Simulation summary

At the r2SCAN+D3(BJ) level, a Se_W⁰ center (next to 3 S and 3 Se) in SSe2TeW2 in P3m1 (24-atom supercell) shows an average outward relaxation of the first-neighbor shell around the defect of 0.097 Å and a displacement d_max of the most displaced host atom of 0.171 Å. At the DFT-PBEsol level, S substituting for Sb (site 4 of 6) in In5AlSb6 in P3m1 (1 in 18) shows a calculated gap between the highest occupied and lowest unoccupied levels of 0.000 eV. According to hybrid DFT (HSE06), the (001) F4Fr5H surface in I4/m (slab thickness = 12.3 Å) (remark: doubtful) has an electron affinity χ of 0.57 eV. At the HISS+SOC level, a neutral Ba vacancy in AlB2-type BaGa2 in P6/mmm (24-atom cell) shows a near-Fermi-level density of states (DOS, window half-width ≈ 0.4 eV) of 0.466 states/eV per atom. According to hybrid DFT (HSE06), the (001) S2Zr5 surface in C2/c (slab thickness = 15.9 Å) has a near-Fermi-level density of states (DOS, window half-width ≈ 0.2 eV) of 0.567 states/eV per atom. According to DFT (LDA), the (110) surface of Mn2As2O7 in C2/m (10.4 Å film) (remark: not the ground state) has a surface energy of 0.62 J/m². At the vdW-DF-C09 level, a S_In⁰ center in C2InSSc4 in P-6m2 (32-atom supercell) shows a near-Fermi-level density of states (DOS, window half-width ≈ 0.4 eV) of 0.306 states/eV per atom. At the AM05 level, a neutral Sn vacancy (site 2 of 2) in Sn3Si5 in I-42m (40-atom cell) shows a calculated gap between the highest occupied and lowest unoccupied levels of 0.000 eV. At the DFT (r2SCAN) level, the (101) Cu4PdY5 surface in P4/mmm (slab thickness = 10.1 Å) shows an average nearest-neighbor distance of 2.839 Å, an extent of the slab's atomic coordinates along the surface normal of 9.054 Å and a shortest interatomic contact of 2.569 Å. According to HISS, C2CsK in Pnma has a calculated lowest direct band-gap energy E_dir of 5.384 eV. According to r2SCAN+D3(BJ)-ATM, Cd substituting for Na in CsNaSe in P4/nmm (1 in 8) has a calculated width of the largest electronic gap close to EF of 2.097 eV and a calculated gap between the highest occupied and lowest unoccupied levels of 0.000 eV. At the DFT (r2SCAN) level, a neutral Sn-on-Se antisite (2-fold site) in a sheet of Sn3Se3S (28-atom cell) (remark: doubtful) shows an electron affinity χ of 4.35 eV. According to hybrid DFT (HSE06), a H_i⁰ center in rocksalt strontium sulphide in Fm-3m (S-rich limit, 32-atom supercell) (remark: doubtful: it includes the strain energy of another functional's geometry) has a formation energy of 2.12 eV. At the WC level, the (001) BaGe4Pd4 surface in I4/m (slab thickness = 7.2 Å) shows a workfunction of 4.12 eV. According to SOGGA, a (101)-oriented film of Nb2Ta5 (approximately 10 Å thick, {710} in cubic notation, with tungsten replacing the outermost tantalum) has a workfunction of 3.84 eV. At the hybrid DFT (HSE06) level, the (100) surface of Sr2Zn3As2O2 in I4/mmm (6.1 Å film) shows an electron affinity χ of 3.21 eV. According to r2SCAN-L, orthorhombic calcium titanium oxide in Pnma has a calculated width of the largest electronic gap close to EF of 2.548 eV and a calculated gap between the highest occupied and lowest unoccupied levels of 2.548 eV. When CaTiO3 (Pnma) is measured, the band gap is 3.5 eV (approximate value). According to DFT (r2SCAN), the (11-20) CMg2NTi4 surface in P-3m1 (slab thickness = 6.1 Å) has an average nearest-neighbor distance of 2.243 Å, an extent of the slab's atomic coordinates along the surface normal of 4.491 Å and a shortest interatomic contact of 1.913 Å. At the DFT (r2SCAN) level, an Au_Pt center (site 3 of 4) in Fe4MnNiPt4 in P4mm (dopant: Au, 12.5%) (remark: not the ground state) shows a near-Fermi-level density of states (DOS, window half-width ≈ 0.4 eV) of 0.601 states/eV per atom, a DOS spin polarization near EF of -53.88 %, a total spin magnetic moment of the cell of 37.18 Bohr magnetons and a largest single-site spin moment (m_max) of 3.870 Bohr magnetons. At the hybrid DFT (HSE06) level, the (100) Ga5Mn2 surface in P4/mbm (slab thickness = 4.3 Å) shows a net spin moment of 1.20 Bohr magnetons per atom. According to DFT (r2SCAN), an Au_Ag center in AgCdCuGeSe4 in I-4 (sublattice concentration 1/4) has a substitution energy E_sub of 0.57 eV. According to DFT-PBEsol, the (001) CrHf2N3 surface in Immm (slab thickness = 18.4 Å) has a workfunction of 3.58 eV. At the hybrid DFT (HSE06) level, Pd substituting for In in In2Si2O7 in C2/m (1 in 6) (remark: doubtful) shows a calculated width of the largest electronic gap close to EF of 2.390 eV. According to PET-MAD-S 1.6 (machine-learned potential), N4NbZr4 in I4/m has a V/N of 13.1 Å³/atom. According to MACE-MPA-0 (machine-learned potential), InN2Sc in Pmma has a formation enthalpy of -0.81 eV per atom. At the MACE-MPA-0 (machine-learned potential) level, Ni5Co6 in C2/m shows a bulk modulus B of 221 GPa. At the SCAN+rVV10 level, the (110) surface of Fr2NaInF6 in Fm-3m (12.7 Å film) shows a VBM depth below vacuum of 7.83 eV. At the DFT (r2SCAN) level, Ge substituting for Al (next to 6 Al, 4 Pt and 4 Rh) in RhPtNiAl3 in P4mm (1 in 12) shows a cell length a of 2.924 Å, a length of lattice vector c of 9.266 Å, a ⟨dNN⟩ (dopant site, 14-fold coordination) of 2.796 Å and a change in cell volume per atom of 0.498 %. At the PET-MAD-S 1.6 (machine-learned potential) level, the (010) GaHf5 surface in Cmmm (slab thickness = 6.5 Å) shows a surface energy of 2.22 J/m². At the r2SCAN+rVV10 level, an ultrathin sheet of 1T-tantalum carbosulfide (3L) shows a workfunction of 5.54 eV. At the MS0 level, BrIO2Y2 in P4mm (remark: doubtful) shows a hole eff. mass (directional harmonic avg.) of 0.736 m_0. According to SevenNet-l3i5 (machine-learned potential), the (111) NbRh3 surface in Pm-3m (slab thickness = 6.7 Å) has a surface energy of 1.87 J/m².